First-principles data

Crystal  Symmetry  System  Functional  Remark  Result
Cu<sub>3</sub>InPd<sub>2</sub>  P4/mmm  same cell size and shape as Pd<sub>2</sub>AgCu<sub>3</sub>  DFT-HSE06  -  computed band gap 0.00 eV
ZrAg2Ga  I4/mmm  -  PET-OMAD-S (machine-learned potential)  -  lowest optical phonon at the zone centre (negative if imaginary) 113.4 cm⁻¹
Y2Rh6BC  Fm-3m  -  DFT-HSE06  -  computed band gap 0.00 eV
SnAuAs  R3m  -  DFT-HSE06  -  computed smallest direct gap 1.389 eV
AlScPAs  R3m  (11-20)-plane biaxial strain: +1%, cell clamped out of plane  B1WC  -  computed smallest direct gap 2.304 eV
LaCuP  I41md  on the lattice of LaRhP  DFT-r2SCAN  -  phonon-limited resistivity at 300 K 98.3 μΩ cm
Al<sub>2</sub>ScN<sub>3</sub>  P-6m2  ε = +1.5% along [1-100], all other strain components zero  WC  -  computed smallest direct gap 2.494 eV
BaCa<sub>4</sub>Te<sub>5</sub>  I4/mmm  -  optB88-vdW  -  hole mass (harmonic mean over directions) 0.277 m_e
ZnAg<sub>2</sub>Cu<sub>2</sub>  I4/mmm  -  DFT-PBEsol  -  bulk modulus 133 GPa
ZnSrBaF<sub>6</sub>  Imm2  -  DFT-r2SCAN  -  electron effective mass 0.57 electron masses
Ce2TeH4  R-3m  -  MACE-MPA-0 (machine-learned potential)  without LO-TO splitting  highest zone-center phonon 1053 cm⁻¹
Cd<sub>6</sub>S<sub>5</sub>Se  P-3m1  -  DFT-HSE06  -  lowest optical phonon at the zone centre (negative if imaginary) 35.68 cm⁻¹